Computed values

Measurements on PuSb (Fm-3m) find an ordered moment of 0.63 μB (for Pu). B1 PuSb was studied in HSE, where its density of electronic states g(E) within roughly 0.4 eV on either side of the Fermi level equals 1.389 states/eV per atom, its spin polarization around the Fermi energy equals 85.26 % and its maximum local spin moment equals 5.008 μ_B.
Within TPSS, hexagonal magnesium nickel phosphide (MgNiP) in P6₃/mmc is found to have a density of electronic states g(E) within roughly 0.4 eV on either side of the Fermi level of 0.474 states/eV per atom.
tetragonal Ta₅Mo₄Fe intermetallic in P4/mmm was studied in r²SCAN, where its density of electronic states g(E) within roughly 0.4 eV on either side of the Fermi level equals 0.674 states/eV per atom, its spin polarization around the Fermi energy equals 5.99 % and its maximum local spin moment equals 1.775 μ_B.
Within GGA-PBEsol, carbon incorporated on the nitrogen sublattice in tetragonal hafnium molybdenum nitride (HfMoN) in P4/nmm (1 in 8) is found to have a density of electronic states g(E) within roughly 0.4 eV on either side of the Fermi level of 0.439 states/eV per atom.